Relaxed structures from a DFT study of atomic H adsorbed on Ir(111) precovered with 5.0 CH3C per nm²

They can include metastable forms and reference structures, such as a clean host or a free molecule. Learned potentials proposed many of the starting structures, and made any amorphous part.

A slab (C16H24Ir150), relaxed in rev-vdW-DF2 with the first 100 atoms held:
190
Lattice="13.643 0 0 -6.8215 11.8152 0 0 0 27.5" pbc="T T F"
Ir 1.364 0.788 6
Ir 4.093 0.788 6
Ir 6.821 0.788 6
Ir 9.55 0.788 6
Ir 12.279 0.788 6
Ir 0 3.151 6
Ir 2.729 3.151 6
Ir 5.457 3.151 6
Ir 8.186 3.151 6
Ir 10.914 3.151 6
Ir -1.364 5.514 6
Ir 1.364 5.514 6
Ir 4.093 5.514 6
Ir 6.822 5.514 6
Ir 9.55 5.514 6
Ir -2.729 7.877 6
Ir 0 7.877 6
Ir 2.729 7.877 6
Ir 5.457 7.877 6
Ir 8.186 7.877 6
Ir -4.093 10.24 6
Ir -1.364 10.24 6
Ir 1.364 10.24 6
Ir 4.093 10.24 6
Ir 6.822 10.24 6
Ir 0 0 8.228
Ir 2.729 0 8.228
Ir 5.457 0 8.228
Ir 8.186 0 8.228
Ir 10.914 0 8.228
Ir -1.364 2.363 8.228
Ir 1.364 2.363 8.228
Ir 4.093 2.363 8.228
Ir 6.822 2.363 8.228
Ir 9.55 2.363 8.228
Ir -2.729 4.726 8.228
Ir 0 4.726 8.228
Ir 2.729 4.726 8.228
Ir 5.457 4.726 8.228
Ir 8.186 4.726 8.228
Ir -4.093 7.089 8.228
Ir -1.364 7.089 8.228
Ir 1.364 7.089 8.228
Ir 4.093 7.089 8.228
Ir 6.821 7.089 8.228
Ir -5.457 9.452 8.228
Ir -2.729 9.452 8.228
Ir 0 9.452 8.228
Ir 2.729 9.452 8.228
Ir 5.457 9.452 8.228
Ir 0 1.575 10.456
Ir 2.729 1.575 10.456
Ir 5.457 1.575 10.456
Ir 8.186 1.575 10.456
Ir 10.914 1.575 10.456
Ir -1.364 3.938 10.456
Ir 1.364 3.938 10.456
Ir 4.093 3.938 10.456
Ir 6.822 3.938 10.456
Ir 9.55 3.938 10.456
Ir -2.729 6.301 10.456
Ir 0 6.301 10.456
Ir 2.729 6.301 10.456
Ir 5.457 6.301 10.456
Ir 8.186 6.301 10.456
Ir -4.093 8.665 10.456
Ir -1.364 8.665 10.456
Ir 1.364 8.665 10.456
Ir 4.093 8.665 10.456
Ir 6.821 8.665 10.456
Ir -5.457 11.027 10.456
Ir -2.729 11.027 10.456
Ir 0 11.027 10.456
Ir 2.729 11.027 10.456
Ir 5.457 11.027 10.456
Ir 1.364 0.788 12.684
Ir 4.093 0.788 12.684
Ir 6.821 0.788 12.684
Ir 9.55 0.788 12.684
Ir 12.279 0.788 12.684
Ir 0 3.151 12.684
Ir 2.729 3.151 12.684
Ir 5.457 3.151 12.684
Ir 8.186 3.151 12.684
Ir 10.914 3.151 12.684
Ir -1.364 5.514 12.684
Ir 1.364 5.514 12.684
Ir 4.093 5.514 12.684
Ir 6.822 5.514 12.684
Ir 9.55 5.514 12.684
Ir -2.729 7.877 12.684
Ir 0 7.877 12.684
Ir 2.729 7.877 12.684
Ir 5.457 7.877 12.684
Ir 8.186 7.877 12.684
Ir -4.093 10.24 12.684
Ir -1.364 10.24 12.684
Ir 1.364 10.24 12.684
Ir 4.093 10.24 12.684
Ir 6.822 10.24 12.684
Ir 2.725 0.008 14.891
Ir 5.457 0.004 14.876
Ir 8.188 0.011 14.893
Ir -1.365 2.37 14.883
Ir 1.362 2.369 14.882
Ir 4.096 2.366 14.906
Ir 6.82 2.363 14.906
Ir 9.55 2.37 14.88
Ir 0.001 4.726 14.917
Ir 2.729 4.725 14.903
Ir 5.457 4.727 14.872
Ir 8.187 4.728 14.903
Ir 10.914 4.723 14.918
Ir -1.363 7.09 14.921
Ir 1.372 7.087 14.874
Ir 4.092 7.085 14.91
Ir 6.823 7.082 14.911
Ir 9.542 7.087 14.873
Ir -2.716 9.442 14.9
Ir -0.013 9.441 14.899
Ir 2.735 9.446 14.896
Ir 5.457 9.449 14.88
Ir 8.18 9.449 14.896
Ir -6.81 11.81 14.905
Ir 4.081 11.813 14.906
Ir 8.175 1.568 17.148
Ir 8.202 6.309 17.144
Ir -1.363 8.702 17.063
Ir 4.093 8.663 17.148
Ir -5.42 11.008 17.072
Ir 2.694 11.01 17.072
Ir -0.048 1.56 17.158
Ir 2.741 1.562 17.151
Ir 5.456 1.567 17.151
Ir 10.965 1.555 17.16
Ir 1.397 3.921 17.157
Ir 4.086 3.937 17.151
Ir 6.833 3.931 17.159
Ir 9.517 3.921 17.16
Ir -1.363 3.978 17.18
Ir 2.716 6.306 17.152
Ir 5.454 6.311 17.154
Ir -4.102 8.703 17.164
Ir 1.367 8.704 17.162
Ir 6.826 8.662 17.155
Ir -2.778 11.009 17.166
Ir 0.053 11.001 17.17
Ir 5.455 11.081 17.168
Ir -2.715 6.3 17.263
Ir -0.014 6.299 17.258
C 1.356 2.33 18.408
C 9.565 2.328 18.407
C 5.461 4.723 18.413
C 5.459 9.477 18.406
C -1.36 11.782 18.398
C -1.366 5.468 18.545
C 1.417 7.145 18.455
C 9.5 7.144 18.457
C 1.38 2.296 19.9
C 9.542 2.293 19.9
C 5.456 4.719 19.906
C 1.542 7.214 19.939
C 9.37 7.213 19.941
C 5.456 9.463 19.899
C -1.362 11.788 19.891
C -1.364 5.377 20.029
H 8.445 7.746 20.213
H 2.465 7.751 20.213
H 4.563 0.493 20.27
H 6.357 0.487 20.273
H 1.436 1.254 20.256
H 9.481 1.251 20.255
H 10.46 2.744 20.312
H 0.463 2.75 20.313
H 2.255 2.848 20.283
H 8.669 2.849 20.283
H 5.459 3.684 20.286
H 4.557 5.232 20.288
H 6.349 5.239 20.294
H 5.458 8.424 20.271
H 4.559 9.975 20.286
H 6.349 9.98 20.289
H -1.366 10.756 20.279
H -2.255 4.836 20.385
H -0.469 4.841 20.384
H 1.585 6.201 20.373
H 9.331 6.199 20.375
H -3.419 7.754 20.384
H 0.686 7.753 20.38
H -1.366 6.381 20.486

A slab (C16H24Ir150), relaxed in rev-vdW-DF2 with the first 100 atoms held:
190
Lattice="13.643 0 0 -6.8215 11.8152 0 0 0 27.5" pbc="T T F"
Ir 1.364 0.788 6
Ir 4.093 0.788 6
Ir 6.821 0.788 6
Ir 9.55 0.788 6
Ir 12.279 0.788 6
Ir 0 3.151 6
Ir 2.729 3.151 6
Ir 5.457 3.151 6
Ir 8.186 3.151 6
Ir 10.914 3.151 6
Ir -1.364 5.514 6
Ir 1.364 5.514 6
Ir 4.093 5.514 6
Ir 6.822 5.514 6
Ir 9.55 5.514 6
Ir -2.729 7.877 6
Ir 0 7.877 6
Ir 2.729 7.877 6
Ir 5.457 7.877 6
Ir 8.186 7.877 6
Ir -4.093 10.24 6
Ir -1.364 10.24 6
Ir 1.364 10.24 6
Ir 4.093 10.24 6
Ir 6.822 10.24 6
Ir 0 0 8.228
Ir 2.729 0 8.228
Ir 5.457 0 8.228
Ir 8.186 0 8.228
Ir 10.914 0 8.228
Ir -1.364 2.363 8.228
Ir 1.364 2.363 8.228
Ir 4.093 2.363 8.228
Ir 6.822 2.363 8.228
Ir 9.55 2.363 8.228
Ir -2.729 4.726 8.228
Ir 0 4.726 8.228
Ir 2.729 4.726 8.228
Ir 5.457 4.726 8.228
Ir 8.186 4.726 8.228
Ir -4.093 7.089 8.228
Ir -1.364 7.089 8.228
Ir 1.364 7.089 8.228
Ir 4.093 7.089 8.228
Ir 6.821 7.089 8.228
Ir -5.457 9.452 8.228
Ir -2.729 9.452 8.228
Ir 0 9.452 8.228
Ir 2.729 9.452 8.228
Ir 5.457 9.452 8.228
Ir 0 1.575 10.456
Ir 2.729 1.575 10.456
Ir 5.457 1.575 10.456
Ir 8.186 1.575 10.456
Ir 10.914 1.575 10.456
Ir -1.364 3.938 10.456
Ir 1.364 3.938 10.456
Ir 4.093 3.938 10.456
Ir 6.822 3.938 10.456
Ir 9.55 3.938 10.456
Ir -2.729 6.301 10.456
Ir 0 6.301 10.456
Ir 2.729 6.301 10.456
Ir 5.457 6.301 10.456
Ir 8.186 6.301 10.456
Ir -4.093 8.665 10.456
Ir -1.364 8.665 10.456
Ir 1.364 8.665 10.456
Ir 4.093 8.665 10.456
Ir 6.821 8.665 10.456
Ir -5.457 11.027 10.456
Ir -2.729 11.027 10.456
Ir 0 11.027 10.456
Ir 2.729 11.027 10.456
Ir 5.457 11.027 10.456
Ir 1.364 0.788 12.684
Ir 4.093 0.788 12.684
Ir 6.821 0.788 12.684
Ir 9.55 0.788 12.684
Ir 12.279 0.788 12.684
Ir 0 3.151 12.684
Ir 2.729 3.151 12.684
Ir 5.457 3.151 12.684
Ir 8.186 3.151 12.684
Ir 10.914 3.151 12.684
Ir -1.364 5.514 12.684
Ir 1.364 5.514 12.684
Ir 4.093 5.514 12.684
Ir 6.822 5.514 12.684
Ir 9.55 5.514 12.684
Ir -2.729 7.877 12.684
Ir 0 7.877 12.684
Ir 2.729 7.877 12.684
Ir 5.457 7.877 12.684
Ir 8.186 7.877 12.684
Ir -4.093 10.24 12.684
Ir -1.364 10.24 12.684
Ir 1.364 10.24 12.684
Ir 4.093 10.24 12.684
Ir 6.822 10.24 12.684
Ir 0 0 14.927
Ir 2.721 0.005 14.886
Ir 5.454 0.003 14.877
Ir 8.182 0.006 14.891
Ir 10.923 0 14.912
Ir -1.357 2.35 14.898
Ir 1.366 2.371 14.878
Ir 4.094 2.362 14.907
Ir 6.813 2.358 14.904
Ir 9.546 2.371 14.868
Ir -2.727 4.731 14.908
Ir 0.001 4.722 14.916
Ir 2.724 4.726 14.908
Ir 5.455 4.728 14.87
Ir 8.189 4.737 14.902
Ir -1.361 7.089 14.918
Ir 1.375 7.086 14.877
Ir 4.09 7.089 14.916
Ir 6.824 7.085 14.914
Ir 9.542 7.09 14.876
Ir -2.717 9.442 14.9
Ir -0.01 9.44 14.898
Ir 2.738 9.447 14.896
Ir 5.456 9.445 14.876
Ir 8.179 9.452 14.891
Ir 2.73 1.564 17.145
Ir 5.46 1.568 17.149
Ir 8.232 1.586 17.064
Ir 4.099 3.937 17.146
Ir 9.524 3.874 17.072
Ir 8.201 6.308 17.146
Ir -1.361 8.699 17.063
Ir 4.105 8.671 17.148
Ir 6.817 8.673 17.149
Ir -5.392 10.991 17.075
Ir 2.664 11.027 17.081
Ir 10.918 1.591 17.173
Ir 1.395 3.908 17.154
Ir 6.88 3.903 17.177
Ir -1.402 3.993 17.172
Ir 2.718 6.304 17.153
Ir 5.462 6.297 17.15
Ir -4.103 8.698 17.167
Ir 1.371 8.704 17.163
Ir -2.771 11.012 17.167
Ir 0.051 10.999 17.168
Ir -0.022 1.569 17.265
Ir -2.716 6.308 17.267
Ir -0.015 6.292 17.259
Ir 5.452 11.052 17.272
C 5.486 4.707 18.408
C -1.351 11.785 18.397
C 12.2 0.836 18.537
C 1.43 2.37 18.465
C -1.371 5.471 18.549
C 1.417 7.14 18.455
C 9.496 7.14 18.461
C 5.461 9.393 18.466
C 1.577 2.395 19.948
C 5.476 4.705 19.9
C 1.531 7.21 19.94
C 9.373 7.213 19.945
C 5.47 9.248 19.949
C -1.35 11.788 19.891
C 12.079 0.907 20.019
C -1.373 5.352 20.031
H 2.498 2.933 20.227
H 2.449 7.75 20.223
H 8.451 7.752 20.22
H 5.48 8.18 20.225
H 11.146 0.421 20.349
H 4.581 0.498 20.273
H 6.374 0.479 20.272
H 1.637 1.368 20.347
H 5.478 3.671 20.283
H 4.575 5.221 20.277
H 6.368 5.222 20.291
H -1.361 10.754 20.276
H 12.051 1.957 20.351
H 0.719 2.9 20.422
H -2.253 4.78 20.369
H -0.467 4.829 20.377
H 1.572 6.197 20.376
H 9.332 6.202 20.383
H 0.669 7.745 20.373
H -3.412 7.753 20.381
H 4.573 9.714 20.392
H 6.364 9.729 20.381
H 12.929 0.405 20.511
H -1.398 6.345 20.51

A slab (C16H24Ir150), relaxed in rev-vdW-DF2 with the first 100 atoms held:
190
Lattice="13.643 0 0 -6.8215 11.8152 0 0 0 27.5" pbc="T T F"
Ir 1.364 0.788 6
Ir 4.093 0.788 6
Ir 6.821 0.788 6
Ir 9.55 0.788 6
Ir 12.279 0.788 6
Ir 0 3.151 6
Ir 2.729 3.151 6
Ir 5.457 3.151 6
Ir 8.186 3.151 6
Ir 10.914 3.151 6
Ir -1.364 5.514 6
Ir 1.364 5.514 6
Ir 4.093 5.514 6
Ir 6.822 5.514 6
Ir 9.55 5.514 6
Ir -2.729 7.877 6
Ir 0 7.877 6
Ir 2.729 7.877 6
Ir 5.457 7.877 6
Ir 8.186 7.877 6
Ir -4.093 10.24 6
Ir -1.364 10.24 6
Ir 1.364 10.24 6
Ir 4.093 10.24 6
Ir 6.822 10.24 6
Ir 0 0 8.228
Ir 2.729 0 8.228
Ir 5.457 0 8.228
Ir 8.186 0 8.228
Ir 10.914 0 8.228
Ir -1.364 2.363 8.228
Ir 1.364 2.363 8.228
Ir 4.093 2.363 8.228
Ir 6.822 2.363 8.228
Ir 9.55 2.363 8.228
Ir -2.729 4.726 8.228
Ir 0 4.726 8.228
Ir 2.729 4.726 8.228
Ir 5.457 4.726 8.228
Ir 8.186 4.726 8.228
Ir -4.093 7.089 8.228
Ir -1.364 7.089 8.228
Ir 1.364 7.089 8.228
Ir 4.093 7.089 8.228
Ir 6.821 7.089 8.228
Ir -5.457 9.452 8.228
Ir -2.729 9.452 8.228
Ir 0 9.452 8.228
Ir 2.729 9.452 8.228
Ir 5.457 9.452 8.228
Ir 0 1.575 10.456
Ir 2.729 1.575 10.456
Ir 5.457 1.575 10.456
Ir 8.186 1.575 10.456
Ir 10.914 1.575 10.456
Ir -1.364 3.938 10.456
Ir 1.364 3.938 10.456
Ir 4.093 3.938 10.456
Ir 6.822 3.938 10.456
Ir 9.55 3.938 10.456
Ir -2.729 6.301 10.456
Ir 0 6.301 10.456
Ir 2.729 6.301 10.456
Ir 5.457 6.301 10.456
Ir 8.186 6.301 10.456
Ir -4.093 8.665 10.456
Ir -1.364 8.665 10.456
Ir 1.364 8.665 10.456
Ir 4.093 8.665 10.456
Ir 6.821 8.665 10.456
Ir -5.457 11.027 10.456
Ir -2.729 11.027 10.456
Ir 0 11.027 10.456
Ir 2.729 11.027 10.456
Ir 5.457 11.027 10.456
Ir 1.364 0.788 12.684
Ir 4.093 0.788 12.684
Ir 6.821 0.788 12.684
Ir 9.55 0.788 12.684
Ir 12.279 0.788 12.684
Ir 0 3.151 12.684
Ir 2.729 3.151 12.684
Ir 5.457 3.151 12.684
Ir 8.186 3.151 12.684
Ir 10.914 3.151 12.684
Ir -1.364 5.514 12.684
Ir 1.364 5.514 12.684
Ir 4.093 5.514 12.684
Ir 6.822 5.514 12.684
Ir 9.55 5.514 12.684
Ir -2.729 7.877 12.684
Ir 0 7.877 12.684
Ir 2.729 7.877 12.684
Ir 5.457 7.877 12.684
Ir 8.186 7.877 12.684
Ir -4.093 10.24 12.684
Ir -1.364 10.24 12.684
Ir 1.364 10.24 12.684
Ir 4.093 10.24 12.684
Ir 6.822 10.24 12.684
Ir 2.738 -0.001 14.908
Ir 10.91 0.001 14.882
Ir 13.631 0.017 14.873
Ir -1.351 2.358 14.907
Ir 1.359 2.373 14.894
Ir 4.096 2.362 14.881
Ir 6.816 2.368 14.913
Ir 9.545 2.358 14.906
Ir -2.727 4.743 14.886
Ir -0.003 4.731 14.877
Ir 2.733 4.729 14.909
Ir 5.445 4.721 14.88
Ir 8.194 4.729 14.91
Ir -1.363 7.087 14.905
Ir 1.363 7.087 14.906
Ir 4.09 7.087 14.876
Ir 6.821 7.104 14.901
Ir 9.552 7.082 14.879
Ir 5.451 9.446 14.896
Ir -5.452 9.451 14.904
Ir -2.724 9.452 14.919
Ir -0.001 9.453 14.88
Ir 2.728 9.457 14.906
Ir -1.368 11.81 14.887
Ir 1.371 11.804 14.884
Ir 0.046 1.539 17.062
Ir 4.104 3.939 17.137
Ir -2.739 6.304 17.141
Ir -0.004 6.307 17.148
Ir 6.79 8.673 17.071
Ir 2.736 11.034 17.139
Ir 0.003 11.089 17.148
Ir 5.461 1.527 17.168
Ir 2.685 1.597 17.165
Ir 8.148 1.579 17.182
Ir 10.952 1.597 17.176
Ir -1.425 3.919 17.158
Ir 1.368 3.932 17.155
Ir 9.577 3.883 17.183
Ir 6.847 3.97 17.19
Ir 2.728 6.295 17.15
Ir 5.524 6.251 17.161
Ir 8.163 6.326 17.175
Ir -1.333 8.649 17.155
Ir 1.387 8.663 17.152
Ir 4.091 8.667 17.152
Ir -5.472 11.031 17.183
Ir -2.755 11.006 17.186
Ir 5.52 10.985 17.156
Ir -4.085 8.679 17.252
C 4.094 2.354 18.403
C -0.019 4.712 18.398
C 4.129 7.067 18.394
C 0.026 9.48 18.4
C 4.138 11.804 18.393
C 8.183 3.15 18.469
C 9.55 7.032 18.46
C -4.121 10.297 18.5
C 4.093 2.393 19.895
C -0.017 4.718 19.89
C 9.597 6.924 19.945
C 4.126 7.065 19.887
C 0.045 9.489 19.892
C 4.141 11.766 19.886
C 8.18 3.135 19.96
C -4.163 10.393 19.986
H 9.662 5.866 20.248
H 4.172 10.722 20.24
H 10.051 0.428 20.284
H 11.843 0.482 20.283
H 4.176 1.375 20.312
H 7.355 2.508 20.338
H 9.13 2.728 20.346
H 3.161 2.852 20.266
H 4.946 2.99 20.263
H -0.017 3.686 20.279
H -0.911 5.237 20.275
H 0.882 5.236 20.268
H 4.125 6.03 20.27
H -3.162 7.451 20.342
H 3.228 7.582 20.267
H 5.02 7.581 20.274
H 0.029 8.457 20.282
H -0.831 10.031 20.288
H 0.956 9.992 20.26
H -4.209 11.448 20.299
H 8.05 4.155 20.359
H 8.693 7.364 20.401
H -5.058 9.883 20.381
H -3.27 9.93 20.439

A slab (C16H24Ir150), relaxed in rev-vdW-DF2 with the first 100 atoms held:
190
Lattice="13.643 0 0 -6.8215 11.8152 0 0 0 27.5" pbc="T T F"
Ir 1.364 0.788 6
Ir 4.093 0.788 6
Ir 6.821 0.788 6
Ir 9.55 0.788 6
Ir 12.279 0.788 6
Ir 0 3.151 6
Ir 2.729 3.151 6
Ir 5.457 3.151 6
Ir 8.186 3.151 6
Ir 10.914 3.151 6
Ir -1.364 5.514 6
Ir 1.364 5.514 6
Ir 4.093 5.514 6
Ir 6.822 5.514 6
Ir 9.55 5.514 6
Ir -2.729 7.877 6
Ir 0 7.877 6
Ir 2.729 7.877 6
Ir 5.457 7.877 6
Ir 8.186 7.877 6
Ir -4.093 10.24 6
Ir -1.364 10.24 6
Ir 1.364 10.24 6
Ir 4.093 10.24 6
Ir 6.822 10.24 6
Ir 0 0 8.228
Ir 2.729 0 8.228
Ir 5.457 0 8.228
Ir 8.186 0 8.228
Ir 10.914 0 8.228
Ir -1.364 2.363 8.228
Ir 1.364 2.363 8.228
Ir 4.093 2.363 8.228
Ir 6.822 2.363 8.228
Ir 9.55 2.363 8.228
Ir -2.729 4.726 8.228
Ir 0 4.726 8.228
Ir 2.729 4.726 8.228
Ir 5.457 4.726 8.228
Ir 8.186 4.726 8.228
Ir -4.093 7.089 8.228
Ir -1.364 7.089 8.228
Ir 1.364 7.089 8.228
Ir 4.093 7.089 8.228
Ir 6.821 7.089 8.228
Ir -5.457 9.452 8.228
Ir -2.729 9.452 8.228
Ir 0 9.452 8.228
Ir 2.729 9.452 8.228
Ir 5.457 9.452 8.228
Ir 0 1.575 10.456
Ir 2.729 1.575 10.456
Ir 5.457 1.575 10.456
Ir 8.186 1.575 10.456
Ir 10.914 1.575 10.456
Ir -1.364 3.938 10.456
Ir 1.364 3.938 10.456
Ir 4.093 3.938 10.456
Ir 6.822 3.938 10.456
Ir 9.55 3.938 10.456
Ir -2.729 6.301 10.456
Ir 0 6.301 10.456
Ir 2.729 6.301 10.456
Ir 5.457 6.301 10.456
Ir 8.186 6.301 10.456
Ir -4.093 8.665 10.456
Ir -1.364 8.665 10.456
Ir 1.364 8.665 10.456
Ir 4.093 8.665 10.456
Ir 6.821 8.665 10.456
Ir -5.457 11.027 10.456
Ir -2.729 11.027 10.456
Ir 0 11.027 10.456
Ir 2.729 11.027 10.456
Ir 5.457 11.027 10.456
Ir 1.364 0.788 12.684
Ir 4.093 0.788 12.684
Ir 6.821 0.788 12.684
Ir 9.55 0.788 12.684
Ir 12.279 0.788 12.684
Ir 0 3.151 12.684
Ir 2.729 3.151 12.684
Ir 5.457 3.151 12.684
Ir 8.186 3.151 12.684
Ir 10.914 3.151 12.684
Ir -1.364 5.514 12.684
Ir 1.364 5.514 12.684
Ir 4.093 5.514 12.684
Ir 6.822 5.514 12.684
Ir 9.55 5.514 12.684
Ir -2.729 7.877 12.684
Ir 0 7.877 12.684
Ir 2.729 7.877 12.684
Ir 5.457 7.877 12.684
Ir 8.186 7.877 12.684
Ir -4.093 10.24 12.684
Ir -1.364 10.24 12.684
Ir 1.364 10.24 12.684
Ir 4.093 10.24 12.684
Ir 6.822 10.24 12.684
Ir -0.002 0.007 14.883
Ir 2.725 0.015 14.883
Ir 5.452 0 14.922
Ir 8.19 0.005 14.88
Ir 10.91 0.007 14.882
Ir -1.36 2.36 14.92
Ir 1.363 2.358 14.906
Ir 4.09 2.361 14.876
Ir 6.814 2.365 14.898
Ir 9.55 2.355 14.912
Ir -2.731 4.731 14.926
Ir 0.003 4.728 14.872
Ir 2.726 4.724 14.904
Ir 5.453 4.717 14.901
Ir 8.186 4.728 14.865
Ir -4.087 7.086 14.886
Ir -1.378 7.076 14.883
Ir 1.368 7.081 14.901
Ir 4.091 7.085 14.879
Ir 6.82 7.1 14.903
Ir -2.724 9.446 14.901
Ir 2.714 9.449 14.9
Ir -0.002 9.457 14.905
Ir 5.463 9.453 14.9
Ir 8.174 9.452 14.898
Ir 2.73 1.571 17.143
Ir 4.083 3.954 17.149
Ir 6.88 3.951 17.073
Ir 2.741 6.298 17.147
Ir 1.376 8.627 17.074
Ir 6.821 8.665 17.054
Ir 0.039 1.554 17.152
Ir 5.472 1.606 17.158
Ir 8.147 1.573 17.172
Ir 10.93 1.604 17.187
Ir -1.383 3.937 17.246
Ir 1.355 3.948 17.151
Ir 9.542 3.913 17.187
Ir -2.725 6.342 17.151
Ir 5.506 6.265 17.168
Ir 8.149 6.265 17.15
Ir -0.01 6.352 17.153
Ir -4.131 8.69 17.168
Ir -1.31 8.667 17.182
Ir 4.093 8.718 17.169
Ir -5.389 10.995 17.158
Ir -2.729 10.991 17.189
Ir 2.763 11.016 17.153
Ir 5.413 11.014 17.156
Ir -0.015 11.023 17.251
C 4.095 2.373 18.412
C 0.044 4.781 18.442
C 4.123 7.101 18.397
C 9.518 7.092 18.403
C 6.842 11.772 18.392
C 8.255 0.007 18.453
C 10.858 3.138 18.505
C -1.41 10.198 18.505
C 8.352 0.022 19.941
C 4.073 2.384 19.904
C 0.151 4.851 19.928
C 4.117 7.091 19.891
C 9.487 7.069 19.896
C 6.851 11.758 19.886
C 10.784 3.125 19.993
C -1.493 10.15 19.991
H 1.075 5.378 20.217
H 12.764 0.427 20.281
H 0.914 0.481 20.268
H 9.302 0.482 20.256
H 4.034 1.354 20.297
H 9.834 2.678 20.328
H 3.187 2.93 20.268
H 4.977 2.879 20.297
H 9.376 6.035 20.261
H 4.124 6.054 20.267
H -3.224 7.489 20.309
H 3.217 7.602 20.273
H 5.007 7.611 20.282
H 8.635 7.66 20.272
H -2.444 9.691 20.305
H 6.881 10.722 20.261
H 1.501 10.809 20.339
H 7.519 0.596 20.381
H 11.618 2.547 20.426
H 0.175 3.836 20.363
H 10.835 4.152 20.393
H -0.707 5.397 20.356
H -0.661 9.559 20.412
H -1.448 11.166 20.418
